α-SiO2 (quartz) (10-10) with 7.6 vicinal Si–OH per nm², etch step (*O)3Si(OH) + HF(g) → (*O)2SiF(OH) + *OH (HF breaking the Si-O back bond, with a neighbouring group of the surface as the proton's relay), simulation box with 1.31 nm² in-plane area
functional: rev-vdW-DF2//r2SCAN+rVV10
remark: not checked against measurements
adsorption energy before reaction (negative if bound): -0.63 eV
reaction energy (from the separated reactants to the product): -0.08 eV
reaction energy (from the separated reactants to the product, at the best site found): -0.36 eV

(110) surface of germanium with every outermost atom terminated by a single fluorine atom, etch step (*Ge)(*GeF)GeF2 + HF(g) → (*GeF)GeF3 + *GeH (HF breaking the Ge-Ge back bond; once the site has reacted with 1 F2), simulation box with 1.36 nm² in-plane area
functional: HSE06-D3(BJ)//r2SCAN+rVV10 with a ωB97M-V cluster correction
remark: not checked against measurements
adsorption energy before reaction (negative if bound): -0.38 eV
reaction energy (from the separated reactants to the product): -0.38 eV

(0001)-oriented β-Si3N4 covered by NH2 and NH species at respective areal densities of 6.0 and 6.0 per nm², etch step (*N)2(*NH)Si(CH3) + H2O(g) → (*N)2(*NH)Si(OH) + CH4(g) (H2O replacing CH3), simulation box with 1.50 nm² in-plane area
functional: r2SCAN+rVV10
remark: not checked against measurements
adsorption energy before reaction (negative if bound): -0.56 eV
reaction energy (from the separated reactants to the separated products): -1.60 eV
reaction energy (from the separated reactants to the adsorbed products, before desorption): -1.75 eV
desorption energy of the gaseous product: 0.15 eV

otherwise hydrogen-covered silicon (001)-(2×1) surface with SB steps in the nonrebonded configuration, reaction Ge2H6(g) → GeH3* + GeH3* (dissociative adsorption) at two neighbouring atoms of a step's edge (bare Si and bare Si), slab model with a 4.73 nm² lateral cell
functional: HSE06-D3(BJ)//r2SCAN+rVV10
remark: not checked against measurements
adsorption energy before reaction (negative if bound): -0.61 eV
reaction energy (from the separated reactants to the product): -2.74 eV

bare a-Al2O3, etch step *AlBr + HBr(g) → *AlBr-Br + H (on 1 Br) (HBr splitting its H-Br bond; once the site has reacted with 1 HBr), Al site with starting neighbours O 1.71 Å, O 1.79 Å, O 1.82 Å, Br 2.27 Å, cell area 1.11 nm²
functional: rev-vdW-DF2//r2SCAN+rVV10
remark: not checked against measurements; one patch of a glass that a learned potential made
adsorption energy before reaction (negative if bound): -0.62 eV